CH3OH* → CH3* + OH* over Ir(111) precovered with acetylacetonate at 1.9 nm⁻², 1.61 nm² cell, acac: acetylacetonate / optB88-vdW//rev-vdW-DF2 (remark: the same calculation in rev-vdW-DF2 missed its lab check on clean surfaces' barriers; the barrier may be too high, as the path starts above the reactants' lowest state; only an estimate, as no saddle converged) / Ea from the adsorbed reactant: 2.02 eV / reverse barrier referenced to the products adsorbed separately: 2.16 eV / transition-state energy referenced to the vapour-phase reactant: 1.17 eV
reaction N2H4* → 2 NH2* on Ru(10-15) precovered with 1.2 dmpd per nm², 1.69 nm² cell, dmpd: 2,4-dimethylpentadienyl / optB88-vdW//rev-vdW-DF2 (remark: the same calculation in rev-vdW-DF2 missed its lab check on clean surfaces' barriers) / Ea from the adsorbed reactant: 0.35 eV / reverse barrier referenced to the products adsorbed separately: 2.79 eV